{"compound": "Si(111), with one H on each top Si atom", "system": "ordered monolayer of the alkyne C10H18 (Si-H* + R-C≡CH → Si-CH=CHR*, R = octyl), 5.21 molecules per nm², 2 per cell", "method": "r²SCAN+rVV10 on rev-vdW-DF2 geometries", "remark": "this kind of calculation missed its lab check; such changes were mostly too negative", "surface-dipole contribution to the work function change on coating (vacuum-level step, no band bending) [eV]": -1.17}
{"compound": "free pair of neutral phosphorus and niobium atoms", "system": "lowest electronic state found, relative to the separate atoms", "method": "scalar-relativistic PBE0", "remark": "not checked against measurements", "interatomic potential at 1.1 Å [eV]": 69.79, "interatomic potential at 1.2 Å [eV]": 44.00, "interatomic potential at 1.3 Å [eV]": 27.37, "interatomic potential at 1.4 Å [eV]": 16.57, "interatomic potential at 1.5 Å [eV]": 9.176, "interatomic potential at 1.6 Å [eV]": 4.029}
{"compound": "alpha-quartz SiO2", "space_group": "P3221", "system": "interstitial H, charge 0, spin 1/2, about C2 symmetry, nucleus: O with 2 Si at 1.61 Å, 2.36 Å from the atom with the most spin, mean of 2 alike", "method": "HSE06", "remark": "this charge is never the stable one", "site-projected net spin of p character (PAW sphere) [electrons]": 0.018}
{"compound": "the gas-phase reaction AlHBr2 → AlHBr + Br", "method": "r²SCAN+rVV10//PBE0-D3(BJ)", "remark": "not checked against measurements", "enthalpy change for the reaction at 298 K [kJ mol⁻¹]": 414.9}
{"compound": "diamond-cubic germanium", "system": "point defect Ru_Ge, net spin 0 μB at charge 0 and 1 μB at charge -1", "method": "DD-r²SCAN", "remark": "one charge would lose its carrier to a band; such values missed their lab check", "PL FWHM (0 K, hole capture, initial charge -1) [eV]": 0.08}
{"compound": "the (11-21) twin boundary in WC-type TaN", "method": "RPBE", "remark": "not checked against measurements", "work of separation (W_sep) [J/m²]": 3.86}
{"compound": "gaseous Si(CF3)4⁺", "system": "doublet, cation of: tetrakis(trifluoromethyl)silane", "method": "ωB97X-D3(BJ)", "remark": "the ion is at best metastable", "Hirshfeld charge on Si [e]": 0.42, "least positive Hirshfeld charge on one trifluoromethyl ligand [e]": 0.05, "most positive Hirshfeld charge on one trifluoromethyl ligand [e]": 0.44, "net Hirshfeld spin population at the Si site": 0.22, "lowest Hirshfeld spin population on one trifluoromethyl ligand": 0.04, "highest Hirshfeld spin population on one trifluoromethyl ligand": 0.67}
{"compound": "CdZrO3", "space_group": "R3c", "method": "LDA", "remark": "not checked against measurements", "static dielectric constant (at 0 K)": 26.3}